HSE06 predicts that Sr3YCo2O8 [Pm, monoclinic] has a largest sphere-integrated Co moment magnitude of 1.69 μB and a largest sphere-integrated O moment magnitude of 0.14 μB.
HSE06 gives NaCaMnO4 [Cmcm] a largest sphere-integrated Mn moment magnitude of 1.53 μB.
HSE06 gives RbMg(CO3)2 [C2/c, monoclinic] a largest sphere-integrated O moment magnitude of 0.13 μB.
HSE06 gives KVSbI6 [P312] a largest sphere-integrated V moment magnitude of 2.69 μB.
HSE06 predicts that FeAs2O4 [P42/mbc, tetragonal] has a largest sphere-integrated Fe moment magnitude of 3.44 μB.
HSE06 predicts that TlAgMnCl6 [P312, trigonal] has a largest sphere-integrated Mn moment magnitude of 4.49 μB.
HSE06 gives KLi2SiF8 [P-1, triclinic] a largest sphere-integrated F moment magnitude of 0.48 μB.
HSE06 gives RbPbMnCl5 [C2/c, monoclinic] a largest sphere-integrated Mn moment magnitude of 4.35 μB.
HSE06 gives MnB2O4 [C2/c, monoclinic] a largest sphere-integrated Mn moment magnitude of 4.25 μB.
HSE06 gives C11H15NO7S2V [P-1, triclinic] a largest sphere-integrated V moment magnitude of 0.71 μB and a largest sphere-integrated O moment magnitude of 0.11 μB.
HSE06 predicts that TlHoCoCl6 [P312, trigonal] (remark: 4f moments left out) has a largest sphere-integrated Co moment magnitude of 2.70 μB.
HSE06 predicts that Sr2Cu(AsO4)2 [C2/m, monoclinic] has a largest sphere-integrated Cu moment magnitude of 0.75 μB.